{"compound": "Hf2ZrTaSi2 (hafnium zirconium tantalum silicide)", "space_group": "Fmm2, No. 42", "method": "HSE06 hybrid DFT", "DOS within ~0.4 eV of EF [states/eV per atom]": 0.334}
{"compound": "Fe6SiGe2", "space_group": "P-62m", "method": "SevenNet-0 (machine-learned potential)", "incompressibility [GPa]": 141}
{"compound": "Ti4NbMo3C4 (titanium niobium molybdenum carbide)", "space_group": "R3m, No. 160", "system": "Mo_{Ti}⁰ center (site 1 of 2), 24-atom supercell, referenced to the pure elements", "method": "r2SCAN meta-GGA", "energy of formation [eV]": 1.2}
{"compound": "Ti2NbRu3", "space_group": "P4/mmm", "method": "SevenNet-l3i5 (machine-learned potential)", "incompressibility [GPa]": 240}
{"compound": "La2W2O9", "space_group": "P-1", "system": "Hf substituting for W (5-fold site), 1 in 4", "method": "r2SCAN meta-GGA", "total spin moment per cell [μ_B]": 2, "maximum atom-resolved spin moment [μ_B]": 0.671}
{"compound": "MgHg2STe2", "space_group": "Cm", "system": "neutral Hg vacancy (next to 2 S and 2 Te), 36-atom cell", "method": "HSE06 hybrid DFT", "calculated largest gap near EF [eV]": 1.188, "calculated energy gap between occupied and unoccupied states [eV]": 1.188}
{"compound": "ScOI", "system": "Br_{I} center (2-fold site) in a sheet, x_Br = 25%", "method": "r2SCAN+SOC", "calculated largest gap near EF [eV]": 2.172, "calculated energy gap between occupied and unoccupied states [eV]": 2.172}
{"compound": "NaCd2InS4 (sodium cadmium indium sulfide)", "space_group": "I-42m, No. 121", "system": "(100) surface plane, 6.0-Å-thick slab", "method": "HSE06 hybrid DFT", "surface energy [J m-2]": 0.5}
{"compound": "SrHOCl", "space_group": "P63mc, No. 186", "system": "(11-20) surface plane, 10.3-Å-thick slab", "method": "r2SCAN meta-GGA", "ionisation energy [eV]": 6.1}
{"compound": "LiLuTe2 (lithium lutetium telluride)", "space_group": "P-3m1, No. 164", "system": "(11-20) surface plane, 8.4-Å-thick slab", "method": "r2SCAN meta-GGA", "CBM depth below vacuum [eV]": 3.5}
{"compound": "Ni3AuSn2Sb", "space_group": "P1", "method": "DFT (PBEsol)", "DOS within ~0.4 eV of EF [states/eV per atom]": 0.491}
{"compound": "UAsTe", "space_group": "P4/nmm", "system": "(100) surface, 4.1 Å film", "method": "SCAN+rVV10", "remark": "doubtful: it includes the strain energy of another functional's geometry", "surface energy [J m-2]": 0.9}
{"compound": "Li2SeI6", "space_group": "R-3, No. 148", "system": "nanosheet, 1-layer", "method": "DFT-LDA", "ionisation energy [eV]": 6.5}
{"compound": "BaCu2Al intermetallic", "system": "(11-20)-oriented slab, ca. 13 Å thick, in the ordered crystal's own setting, outermost Ba sites occupied by Sr", "method": "HSE06 hybrid DFT", "remark": "doubtful", "DOS within ~0.2 eV of EF [states/eV per atom]": 0.614}
{"compound": "Rb2AuCl (rubidium gold chloride)", "space_group": "R-3m, No. 166", "system": "(10-10) surface plane, 5.4-Å-thick slab", "method": "HSE06 hybrid DFT", "surface energy [J m-2]": 0.2}
{"compound": "HfZr2VTe8", "space_group": "P2/m", "system": "neutral Te vacancy (site 2 of 4), 24-atom cell", "method": "r2SCAN+D3(BJ)", "average outward displacement of the defect's nearest neighbors [Å]": 0.056, "maximum atomic displacement in the host lattice [Å]": 0.154}
{"compound": "Cd5Se2Te3", "space_group": "Imm2", "system": "(100) surface, 6.7 Å film", "method": "HSE06 hybrid DFT", "calculated minimum vertical band gap [eV]": 2.247}
{"compound": "GaAlBi2 intermetallic", "space_group": "R3m, No. 160", "system": "V_{Bi}⁰ center (next to 3 Al and 1 Ga), 28-atom supercell, referenced to the pure elements", "method": "PET-MAD-S 1.6 (machine-learned potential)", "energy of formation [eV]": 2.7}
{"compound": "ZrSnS2Te2", "space_group": "P3m1, No. 156", "system": "Fe_{Sn} center (next to 6 Te), 1/8 substitution", "method": "r2SCAN+rVV10", "substitutional energy [eV]": 0.2}
{"compound": "CePd2Si2 (cerium palladium silicide)", "system": "(100)-oriented slab, about 8 Å thick, with lanthanum in place of the outermost cerium", "method": "DFT (PBEsol)", "calculated bandgap energy [eV]": 0.0}
{"compound": "LaCuO3", "space_group": "R-3c", "system": "Ag substituting for Cu, 1 in 8", "method": "r2SCAN meta-GGA", "substitutional energy [eV]": 2.2}
{"compound": "NaCl-type CdSe", "system": "Pt_{Cd} center, 1/27 substitution", "method": "HSE06 hybrid DFT", "remark": "doubtful: it includes the strain energy of another functional's geometry", "substitutional energy [eV]": 0.9}
{"compound": "ZrTaIr2Si2", "space_group": "P21/m", "system": "Ge substituting for Si (9-fold site), 1 in 8", "method": "r2SCAN meta-GGA", "DOS within ~0.4 eV of EF [states/eV per atom]": 0.448}
{"compound": "Ti5Sn3O", "space_group": "P63/mcm", "method": "r2SCAN meta-GGA", "DOS within ~0.4 eV of EF [states/eV per atom]": 0.654}